Calculated properties

We ran harmonic transition-state theory on optB88-vdW//rev-vdW-DF2 on the decomposition of surface-bound SiBrCH3 to surface-bound SiCH3 and bromine adatom on Mo(110) (remark: the same calculation in rev-vdW-DF2 missed its lab check on barriers; no saddle, as the path falls straight to the products; a reactant or product has no intact minimum) and found that its log10 of the backward rate constant in s⁻¹ (300 °C, per site at unit coverages) is -2.9.